Computed values

Calculations on CoPt₂Ni in P1̄ with r²SCAN yield a volume per atom of 13.5 Å³/atom.

Calculations on La₃FeBi in R3m with vdW-DF3-opt1 yield a volume per atom of 28.5 Å³/atom.

Calculations on Li₅CuO₄ in C2/m (-1.5% biaxial strain in the (100) plane, other dimensions held) with r²SCAN yield a wavenumber of the lowest-lying optical phonon at the Brillouin zone centre (negative if imaginary) of 252.9 cm^-1.

Calculations on Sr3Al2As3P in C2 (+1.2% uniaxial strain along [100]) with HSE (remark: without LO-TO splitting) yield a highest-frequency Γ mode without LO–TO splitting of 394 cm^-1.

With PET-MAD-S 1.6 (machine-learned potential), we obtain for In3PAs2 in I-4m2 a wavenumber of the lowest-lying optical phonon at the Brillouin zone centre (negative if imaginary) of 52.37 cm^-1, a lattice thermal conductivity at 300 K, averaged over x, y and z of 27.01 W/(m·K), a κph(300 K) perpendicular to the c axis of 29.12 W/(m·K), a c-axis lattice thermal conductivity at 300 K of 22.78 W/(m·K) and an orientation-averaged phonon thermal conductivity at 300 K for isotopically pure material of 27.05 W/(m·K).

With DFT-LDA, we obtain for CaSc2SnO6 in R3 a formation enthalpy of -3.24 eV/atom.

Calculations on CsRbCa₂Sb₂ in P4mm with GGA-PBEsol yield a static dielectric constant of 11.7.

Calculations on Mg₂Cd₄S₃Se₃ in P3m1 with GGA-PBEsol yield a wavenumber of the lowest-lying optical phonon at the Brillouin zone centre (negative if imaginary) of 23.41 cm^-1.

Calculations on GaNbO₄ in C2/m with GGA-PBEsol yield a static dielectric constant of 15.8.

Calculations on VMo in P4/nmm (2 + 2 superlattice) with HSE yield a formation enthalpy of -0.12 eV/atom.

With optPBE-vdW, we obtain for MgPtPd₂ in P4/mmm (+2% biaxial strain in the (001) plane) a D(E) averaged from about 0.2 eV below to about 0.2 eV above EF of 0.966 states/eV per atom, a Fermi-surface average of vF of 3.607 10⁵ m/s, a strain energy per atom of 3.545 meV per atom and a mean in-plane stress σ∥ (positive = tensile) of 1.931 GPa.

Calculations on Ta3Ti2CN4 in P-6m2 (on the lattice of Ta3V2CN4) with HSE yield a magnetization M of 0.13 μB/atom.

Calculations on CaGaAlSe₄ in Cmcm with PET-OMat-S (machine-learned potential) yield a bulk elastic modulus of 43 GPa.

With GGA-PBEsol, we obtain for Ba₃Lu₄O₉ in R3 (+1.5% uniaxial strain along [1-100]) a wavenumber of the lowest-lying optical phonon at the Brillouin zone centre (negative if imaginary) of 32.83 cm^-1, a ⟨ε∞⟩ of 4.395 and a static refractive index n(0) averaged over directions of 2.096.

With rev-vdW-DF2, we obtain for In₃AlSbP₃ in Pmm2 a calculated VBM–CBM gap of 0.26 eV.

Calculations on AcLuO2Se in C2/m with SG4 yield a mh* (harmonic average over directions) of 1.104 m₀.

With r2SCAN+D3(BJ), we obtain for ordered Ag₂S₀.₅Se₀.₅ in P4mm a volume per atom of 22.4 Å³/atom.

With rVV10, we obtain for Sn₃SeS₅ in R3 an electron effective mass m* of 0.36 m₀.

With r²SCAN, we obtain for ZrTiAs2 in P63mc a calculated VBM–CBM gap of 0.00 eV.

Calculations on Hf2Te in I4/mmm (on the lattice of Ti2Te) with TM yield a D(E) averaged from about 0.2 eV below to about 0.2 eV above EF of 0.618 states/eV per atom and a Fermi-surface average of vF of 5.544 10⁵ m/s.

With GGA-PBEsol, we obtain for TiSiC₂ in P4̄m2 (+1% uniaxial strain along [001]) (remark: without LO-TO splitting) a highest-frequency Γ mode without LO–TO splitting of 810 cm^-1.

With PET-MAD-S 1.6 (machine-learned potential), we obtain for Ta₄NbW in C2/m a formation enthalpy of -0.03 eV/atom.

With GGA-PBEsol, we obtain for BaSr₂NiO₄ in C2/c (at 7.5 GPa) a magnetization M of 0.25 μB/atom.

With rSCAN, we obtain for MnRhPtAl in F-43m a D(E) averaged from about 0.2 eV below to about 0.2 eV above EF of 0.281 states/eV per atom, a Fermi-surface average of vF of 6.727 10⁵ m/s, a spin polarisation of the electronic states near the Fermi level of 38.51 % and a maximum atom-resolved spin moment of 3.958 μB.

Calculations on CrMoSi3C5 in R3m with r²SCAN yield a ρ_calc of 4.380 g/cm^3, a mean NN distance of 1.908 Å, a lattice parameter along the a axis of 3.109 Å, a lattice constant c of 39.72 Å and a ⟨d⟩ from the Cr site to its 4 NNs of 1.949 Å.

With optB88-vdW, we obtain for GaAl₃AsSb₃ in P3m1 a formation enthalpy of -0.27 eV/atom.

Calculations on Cs2Na2MgZnO4 in C2 with MACE-MPA-0 (machine-learned potential) yield a transverse elastic wave velocity in the polycrystal of 2.118 km/s and a Debye temperature derived from elastic moduli of 271.5 K.

Calculations on YHfZr in P3m1 with GGA-PBEsol yield a bulk resistivity × MFP, directional mean of 9.778 10⁻¹⁶ Ω m², a ρλ perpendicular to the c-axis of 9.802 10⁻¹⁶ Ω m², a ρ0 × λ (∥ c) of 9.730 10⁻¹⁶ Ω m², a Poisson's ratio (Hill) of 0.318, a polycrystalline longitudinal elastic wave velocity vl of 3.700 km/s and a transverse elastic wave velocity in the polycrystal of 1.911 km/s.

With r²SCAN, we obtain for Co₃Al in Fm3̄m a volume per atom of 11.3 Å³/atom.

With M06-SX, we obtain for NaS in Immm a calculated Eg (direct) of 2.969 eV.

Calculations on Ni₂In in Fd3̄m with MACE-MPA-0 (machine-learned potential) yield a polycrystalline longitudinal elastic wave velocity vl of 4.305 km/s, a transverse elastic wave velocity in the polycrystal of 2.030 km/s and a Debye temperature derived from elastic moduli of 281.6 K.

Calculations on WNb₂Al₉ in Fmmm with GGA-PBEsol yield a bulk elastic modulus of 140 GPa.